Zn2SnMgO4 (space group Pm)
functional: PBEsol
remark: doubtful
directionally averaged hole effective mass (harmonic mean): 1.167 mₑ

HgMg5Se5Te (space group P3m1)
functional: WC
directionally averaged hole effective mass (harmonic mean): 0.423 mₑ

Al2SeS (space group P-6m2)
functional: PBE+D3(BJ)
directionally averaged hole effective mass (harmonic mean): 0.518 mₑ
Hill shear modulus: 19.34 GPa
E_Hill: 48.40 GPa
c11: 101.4 GPa
c12: 26.91 GPa

monoclinic AlGaO3 (space group C2/m), -1% biaxial strain in the (001) plane
functional: PBEsol
directionally averaged hole effective mass (harmonic mean): 3.323 mₑ
E_strain: 2.525 meV atom⁻¹
mean in-plane stress σ_∥ (positive = tensile): -3.638 GPa

Sn7ZnO8 (space group Pmm2), -1.5% biaxial strain in the (001) plane, other dimensions held
functional: r2SCAN+D3(BJ)
remark: doubtful
directionally averaged hole effective mass (harmonic mean): 2.066 mₑ
E_strain: 5.385 meV atom⁻¹

SnZn2SiO6 (space group R3), +1.6% biaxial strain in the (0001) plane
functional: PBE+D3(BJ)
directionally averaged hole effective mass (harmonic mean): 2.330 mₑ

Mg3HgF8 (space group C2/m)
functional: PBE
remark: doubtful
directionally averaged hole effective mass (harmonic mean): 2.744 mₑ

Sn3SiO8 (space group Cmmm), +3% uniaxial strain along [001]
functional: GLLB-SC
directionally averaged hole effective mass (harmonic mean): 1.953 mₑ

AlGa2ScO6 (space group Cm), +1.5% biaxial strain in the (100) plane
functional: LAK
remark: doubtful
directionally averaged hole effective mass (harmonic mean): 2.720 mₑ

Ga7BN8 (space group Pm)
functional: r²SCAN
directionally averaged hole effective mass (harmonic mean): 0.534 mₑ

H2CdGeO4 (space group Pm), -1% biaxial strain in the (001) plane
functional: PBEsol
directionally averaged hole effective mass (harmonic mean): 1.528 mₑ
E_strain: 1.517 meV atom⁻¹
mean in-plane stress σ_∥ (positive = tensile): -2.365 GPa

SnGe3TeSe3 (space group Pm), +2.4% biaxial strain in the (001) plane, other dimensions held
functional: rVV10
directionally averaged hole effective mass (harmonic mean): 0.498 mₑ

alumina (space group Pna2_1)
functional: r²SCAN
remark: doubtful
directionally averaged hole effective mass (harmonic mean): 4.747 mₑ

Zn4CdMg3O8 (space group Pm)
functional: r²SCAN
directionally averaged hole effective mass (harmonic mean): 0.906 mₑ

AlSc2YN4 (space group I4/mmm)
functional: PBE
directionally averaged hole effective mass (harmonic mean): 0.381 mₑ

MgCdZn2S4 (space group Pm), -1.5% biaxial strain in the (001) plane
functional: PBE
directionally averaged hole effective mass (harmonic mean): 0.447 mₑ
E_strain: 3.496 meV atom⁻¹
mean in-plane stress σ_∥ (positive = tensile): -1.578 GPa

Ge2Sc2S2Te3 (space group Cm), at 3 GPa
functional: PBE
directionally averaged hole effective mass (harmonic mean): 0.372 mₑ

LuAlO3 (space group R3c)
functional: LAK
remark: doubtful
directionally averaged hole effective mass (harmonic mean): 0.937 mₑ

GaScYN3 (space group I4mm)
functional: optB86b-vdW
remark: doubtful
directionally averaged hole effective mass (harmonic mean): 0.408 mₑ

Hf2SrCaO6 (space group Amm2)
functional: revPBE
remark: doubtful
directionally averaged hole effective mass (harmonic mean): 1.647 mₑ

Al2GaSb3 (space group P3m1)
functional: LDA
directionally averaged hole effective mass (harmonic mean): 0.119 mₑ

SiBr4 (space group P21/c), at 1.5 GPa
functional: LDA
remark: doubtful
directionally averaged hole effective mass (harmonic mean): 2.213 mₑ

Sn2KBr5 (space group I4/mcm)
functional: PBE
directionally averaged hole effective mass (harmonic mean): 1.734 mₑ

NaTlO (space group P63mc)
functional: LDA
directionally averaged hole effective mass (harmonic mean): 1.523 mₑ

Sc2GaAlO6 (space group R3)
functional: MS2
directionally averaged hole effective mass (harmonic mean): 1.563 mₑ

zirconium germanate (space group Cmmm)
functional: PBE
directionally averaged hole effective mass (harmonic mean): 1.779 mₑ
Hill shear modulus: 102.3 GPa
E_Hill: 261.8 GPa
VRH Poisson's ratio: 0.280
longitudinal wave speed c_L in a polycrystal: 7.802 km s⁻¹

rubidium niobate (space group Pm-3m)
functional: PBE
remark: doubtful
directionally averaged hole effective mass (harmonic mean): 1.487 mₑ

Mo3WS7Se (space group P3m1)
functional: r2SCAN+rVV10
directionally averaged hole effective mass (harmonic mean): 1.019 mₑ

GaAl3O6 (space group Cm), +1.6% uniaxial strain along [001], other dimensions held
functional: PBEsol
directionally averaged hole effective mass (harmonic mean): 3.464 mₑ
E_strain: 2.615 meV atom⁻¹
uniaxial stress (tension positive): 5.779 GPa

Sr2ZrSnO6 (space group I4/m), at 6 GPa
functional: PBE
remark: doubtful
directionally averaged hole effective mass (harmonic mean): 2.470 mₑ

gallium selenide, ultrathin sheet, +1.5% uniaxial strain along a shortest lattice vector
functional: LDA
remark: doubtful
directionally averaged hole effective mass (harmonic mean): 2.858 mₑ

α-silver antimony sulfide (space group C2/c)
functional: r²SCAN
directionally averaged hole effective mass (harmonic mean): 1.237 mₑ